interstitial H near the interface of GeO2 on Ge(111), 2.2 Å into the amorphous GeO2 from interface 1, bonded to 1 O at charge +1, bonded to 1 O at charge -1 by r²SCAN (remark: one site in one model; a metastable level in HSE06; includes a wider rearrangement of the stack; the H stays a proton, with its electrons on the stack's own atoms; the same calculation in HSE06 missed its lab check) => E_t − E_v (0/-1), Ge 0.20 eV